compound & symmetry & case & theory & volume [Å³ per atom] \\
\hline
AgPtAuO2 (silver platinum gold oxide) & P-3m1, No. 164 & - & r²SCAN & 14 \\
BaMo2O7 (barium molybdenum oxide) & P-1, No. 2 & spin-unpolarized & r²SCAN & 15 \\
CuSn2O3 (copper tin oxide) & P21/m, No. 11 & - & r²SCAN+rVV10 & 14 \\
CaGa5Si3 (calcium gallium silicide) & Pm, No. 6 & - & r²SCAN & 20 \\
Ba2Mg3O5 & Pmmm & - & r²SCAN & 14 \\
Ba6Tc5O18 (barium technetium oxide) & R-3m, No. 166 & - & GGA-PBEsol & 13 \\
Zr2AlSb2 (zirconium aluminum antimonide) & P1, No. 1 & - & r²SCAN+rVV10 & 22 \\
ZrVSbO7 & P21/m & - & r²SCAN+rVV10 & 14 \\
Sb5B24O2N22Br6F & P1, No. 1 & - & r²SCAN+rVV10 & 14 \\
ZrB6 (zirconium boride) & R-3m, No. 166 & spin-unpolarized & r²SCAN & 9 \\
Mo3Te5 (molybdenum telluride) & R-3m, No. 166 & - & r²SCAN+rVV10 & 26 \\
K5Ti6Te12 (potassium titanium telluride) & C2/m, No. 12 & - & r²SCAN+rVV10 & 30 \\
intermetallic Mn2Co3Al & P63/mmc, No. 194 & - & r²SCAN & 13 \\
BaRh2SiS6 & P-1 & - & r²SCAN & 22 \\
LiMn2Pd3 & P4/mmm & - & r²SCAN & 14 \\
CuCoB2O5 & P-1 & - & r²SCAN+U & 10 \\